crystal & symmetry & functional & energy below which phonons contribute half of the electrical resistivity at 77 K [meV] \\
\hline
Ti4As3 & I-43d & DFT (r2SCAN) & 16 \\
ErPd3S4 & Pm-3n & DFT (r2SCAN) & 9.1 \\
YAgSn & P6$_3$mc & DFT (r2SCAN) & 10 \\
NiAs-type PtBi & P63/mmc & PBEsol + spin-orbit coupling & 7.3 \\